Computed values

Crystal, Symmetry, Case, Theory, Remark, Result
CsSrF3, Pm-3m, -, DFT (PBE), doubtful, harmonic mean of the directional hole effective masses 6.041 mₑ
SnI2, -, sheet, PBE0@PBE, -, theoretical energy gap 3.40 eV